Calculated properties

[LAK on r2SCAN geometries] amorphous multicomponent oxide with In, Ga and Zn cations in a mole ratio of 5:1:3, O atom (bonded to 1 In and 2 Ga at 1.85 to 2.24 Å), defect-free, quenched sample 3 (remark: such values missed their lab check; a learned potential made the glass): ¹⁷O quadrupolar coupling constant C_Q = -4.53 MHz
[r²SCAN] amorphous multicomponent oxide with In, Ga and Zn cations in a mole ratio of 1:2:1, O atom (of a hydroxyl; neighbours Zn at 2.06 Å (which has 4 O), In at 2.21 Å (5 O), In at 2.37 Å (5 O); H at 0.990 Å; 0.99 Å from the defect) at interstitial H (charge -1; as a hydroxyl; nearest metals Zn at 2.3 Å, Zn at 2.4 Å, Ga at 2.5 Å, In at 2.7 Å and In at 3.0 Å) (remark: such values missed their lab check; a learned potential made the glass; metals trap two of the electrons, and in HSE06 such forms are almost never as stable as charge +1): ¹⁷O quadrupolar coupling constant C_Q = -4.54 MHz, quadrupolar asymmetry parameter ηQ = 0.58
[r²SCAN] amorphous multicomponent oxide with In, Ga and Zn cations in a mole ratio of 2:1:2, O atom (bonded to 2 In, 1 Ga and 1 Zn; 2.89 Å from the defect) at an O vacancy holding two H (charge +2; as one H on metal and a hydroxyl; the missing O was bonded to 3 In and 1 Ga; nearest metals Ga at 1.8 Å, In at 2.3 Å, In at 2.5 Å, In at 2.5 Å and Ga at 3.6 Å) (remark: such values missed their lab check; a learned potential made the glass): ¹⁷O quadrupolar coupling constant C_Q = 2.97 MHz, quadrupolar asymmetry parameter ηQ = 0.50
[r²SCAN] amorphous multicomponent oxide with In, Ga and Zn cations in a mole ratio of 4:2:3, O atom (bonded to 1 In and 2 Ga; 2.68 Å from the defect) at interstitial H (charge -1; as a hydroxyl; nearest metals Zn at 2.3 Å, Ga at 2.3 Å, Zn at 2.6 Å, Zn at 2.7 Å and In at 2.7 Å) (remark: such values missed their lab check; a learned potential made the glass; metals trap two of the electrons, and in HSE06 such forms are almost never as stable as charge +1): ¹⁷O quadrupolar coupling constant C_Q = 4.91 MHz, quadrupolar asymmetry parameter ηQ = 0.14
[r2SCAN with semicore states] a-InGaZnO₄, O atom (bonded to 2 In, 1 Ga and 1 Zn at 1.87 to 2.37 Å), defect-free, quenched sample 4 (remark: such values missed their lab check; a learned potential made the glass): ¹⁷O quadrupolar coupling constant C_Q = 2.50 MHz
[LAK on r2SCAN geometries] amorphous multicomponent oxide with In, Ga and Zn cations in a mole ratio of 2:3:1, O atom (bonded to 3 Ga; 2.79 Å from the defect) at an O vacancy (charge +2; the missing O was bonded to 1 In and 2 Ga; nearest metals In at 2.2 Å, Ga at 2.2 Å, Ga at 2.3 Å, In at 3.4 Å and Zn at 3.4 Å) (remark: such values missed their lab check; a learned potential made the glass): ¹⁷O quadrupolar coupling constant C_Q = 4.69 MHz
[r²SCAN] amorphous InZnO_x (In/Zn = 1/1), O atom (bonded to 2 In and 2 Zn; 3.06 Å from the defect) at an O vacancy (charge +2; the missing O was bonded to 4 In; nearest metals In at 2.1 Å, In at 2.3 Å, In at 2.3 Å, In at 2.6 Å and Zn at 3.0 Å) (remark: such values missed their lab check; a learned potential made the glass): ¹⁷O quadrupolar coupling constant C_Q = 3.09 MHz, quadrupolar asymmetry parameter ηQ = 0.68
[r²SCAN] amorphous InGaO_x (In/Ga = 3/1), O atom (bonded to 2 In and 1 Ga; 3.94 Å from the defect) at an O vacancy (charge 0; the missing O was bonded to 1 In and 2 Ga; nearest metals Ga at 2.0 Å, In at 2.0 Å, Ga at 2.7 Å, Ga at 3.2 Å and In at 3.5 Å) (remark: such values missed their lab check; a learned potential made the glass): ¹⁷O quadrupolar coupling constant C_Q = 5.73 MHz, quadrupolar asymmetry parameter ηQ = 0.31